Calculated properties

When Pt7Co4 (space group P-1) is calculated with DFT-PBEsol, the formation energy is -0.04 eV per atom. When LaYTa2O8 (space group I-4) is calculated with DFT-PBEsol, the formation energy is -3.32 eV per atom. When Ag2HgSnSSe3 (space group Cm) is calculated with rev-vdW-DF2 (remark: doubtful: it includes the strain energy of another functional's geometry), the formation energy is -0.20 eV per atom. When Ba2Pb2As2O (space group I4/mmm) is calculated with DFT-PBEsol, the formation energy is -0.95 eV per atom. When Ti3Ru2Ga3 (space group P-62m) is calculated with DFT-HSE06 (remark: doubtful: it includes the strain energy of another functional's geometry), the formation energy is -0.59 eV per atom. When NbRuCo (space group P63/mmc) is calculated with DFT-HSE06, the formation energy is -0.11 eV per atom. We ran r2SCAN+rVV10 on tetragonal Y$_{2}$FePt$_{3}$Si$_{4}$ (space group P-4m2, #115) and found that its formation energy is -1.02 eV per atom. We ran DFT-PBEsol on monoclinic Ba$_{2}$C$_{2}$I (space group C2/c, #15) and found that its formation energy is -0.63 eV per atom.